[r2SCAN] AlSb:Mg (F-43m, N_Mg = 5.4×10²⁰ cm⁻³, 3.12% of Al sites), without spin-orbit coupling, r2SCAN+rVV10 cell size and shape kept as before doping, periodically spaced neutral dopants (remark: the same calculation in HSE06 missed its lab check): rigid-band m*_opt of the dopant-free host at matched hole concentration = 0.417 m_0, bare plasma frequency ωp of the pristine host under rigid-band p-type doping to the same carrier density = 1.33 eV
[r2SCAN+rVV10] otherwise H-passivated Si(001)-(2 × 1) surface, reaction In(CH3)3(g) → In(CH3)2* + CH3* (dissociative adsorption) at the two atoms of one dimer (bare Si and bare Si), A_cell = 2.36 nm² (remark: this method missed its lab check on barriers; no saddle was found; the barrier from the intact adsorbed state is unknown): Ea from the initial state of the path = 0.00 eV
[LAK on r2SCAN geometries] non-crystalline In–Ga–Zn oxide with [In]:[Ga]:[Zn] = 1:4:1, O atom (bonded to 1 In, 1 Ga and 2 Zn; 3.07 Å from the defect) at interstitial H (charge -1; as H on metal; nearest metals In at 1.7 Å, Ga at 2.6 Å, In at 2.7 Å, Ga at 2.8 Å and Zn at 2.8 Å) (remark: such values missed their lab check; a learned potential made the glass; usually not the lowest form at this charge): ¹⁷O C_Q = 3.33 MHz
[r2SCAN-D4/SMD//B3LYP-D4] hydrolysis of the Si–O bond of Si(CH3)3-OH (a low-k organosilicate cluster model) in aqueous solution, microsolvated by 3 additional waters, in pure water, direct adduct-free channel (remark: this method missed its lab check): Gibbs energy of activation at 25 °C taken as the largest increase from the reactants or any preceding minimum = 144.3 kJ/mol, common logarithm of the transition-state theory (TST) rate per bond per second in pure water at 25 °C = -12.5